Calculated properties

The band of the O-H stretch of hydrogen-bonded OH bonded to two Al and Hf (2 modes per cell) at the reacting site before the step O-HfCl3* + H2O → O-HfCl2(OH)* + HCl (earlier: HfCl4 binds at O-H and loses Cl as HCl) on OH-terminated α-Al2O3(0001) with 15.3 bridging OH nm⁻² (1.4 nm² cell) was studied in rev-vdW-DF2, where its mean length of the stretching bonds equals 1.000 Å.
Within r2SCAN+rVV10//rev-vdW-DF2, solid Ir(C15H27Si)(C6H10) (C15H27Si has SMILES Cc1c(C)c([Si](C)(C)C(C)(C)C)[c-](C)c1C, C6H10 has SMILES C=C(C)C(=C)C) (molecular crystal, space group P-1, 2 formula units per primitive cell, hypothetical packing copied from the Rh analogue) (remark: the same calculation in rev-vdW-DF2 missed its lab check on differences between like compounds) is found to have a static sublimation energy (no vibrations) of 132.1 kJ/mol and a sublimation enthalpy at 298 K (estimated as the static energy minus 2RT) of 127.1 kJ/mol.
a Pbcn Hf0.5Zr0.5O2 (111) slab in vacuum (5 cation layers) (indexed on a 4.9 × 5.7 × 5.2 Å cell, Hf and Zr in alternate planes, with 4 H2O taken up on each face per 48 Å² cell) was studied in r2SCAN on r2SCAN+rVV10 geometries (remark: the same calculation in r2SCAN+rVV10 missed its lab check), where its surface energy (mean of both faces, relative to the crystal and free H2O at 0 K) equals -0.3 J/m2 and its energy change from the bare film (per H2O taken up, negative if favorable) equals -1.307 eV.
Within r2SCAN, an interstitial rhodium atom in wurtzite GaN (net spin 0 μB at charge +3 and 1 μB at charge +2) (remark: such values missed their lab check) is found to have a relaxation energy (charge +3, from the geometry of charge +2) of 0.73 eV, a Huang Rhys factor (charge +3, from the geometry of charge +2) of 19, an effective phonon energy (charge +3, along the +3/+2 configuration coordinate) of 34 meV, a relaxation energy (charge +2, from the geometry of charge +3) of 0.73 eV, a Huang Rhys factor (charge +2, from the geometry of charge +3) of 20 and an effective phonon energy (charge +2, along the +3/+2 configuration coordinate) of 33 meV.
rutile-structured TiO2 with 2 lanthanum substituted for titanium and 1 missing oxygen atom per 8 formula units (lowest arrangement found, (001) film at +2% biaxial strain, space group P1) was studied in r2SCAN+rVV10 (remark: not checked against measurements; the rutile cell is partly reconstructed), where its effective coordination number of La equals 5.6, its largest displacement of La from its ideal site equals 0.82 Å and its largest displacement of O from its ideal site equals 0.70 Å.
the surface reaction between MoO2Br2* and SiH3* giving MoO2Br* and SiH3Br* on molybdenum (110) was studied in harmonic transition-state theory on rev-vdW-DF2 (remark: this method missed its lab check on barriers; a much lower path may exist; only an estimate, as no saddle converged; further bonds break past the saddle), where its log10 of the forward rate constant in s⁻¹ (200 °C, per site at unit coverages) equals -36.0, its log10 of the forward rate constant in s⁻¹ (300 °C, per site at unit coverages) equals -27.1, its log10 of the forward rate constant in s⁻¹ (400 °C, per site at unit coverages) equals -20.9 and its log10 of the backward rate constant in s⁻¹ (300 °C, per site at unit coverages) equals -18.5.
Within TASK, epsilon-Cu3Sn [No. 59] (with the a axis shorter than b) (remark: not checked against measurements) is found to have a product ρλ of resistivity and mean free path (constant mean free path, along a) of 9.52 ×10⁻¹⁶ Ω m², a product ρλ of resistivity and mean free path (constant mean free path, along b) of 9.48 ×10⁻¹⁶ Ω m², a product ρλ of resistivity and mean free path (constant mean free path, along c) of 10.3 ×10⁻¹⁶ Ω m² and a product ρλ of resistivity and mean free path (constant mean free path, averaged over directions) of 9.76 ×10⁻¹⁶ Ω m².
the gas-phase DEA channel W(CO)5(PH3) + e⁻ → W(CO)4(PH3)⁻ + CO was studied in r2SCAN-D4//ωB97X-D3(BJ) (remark: not checked against measurements), where its thermochemical threshold energy at 0 K equals 0.15 eV.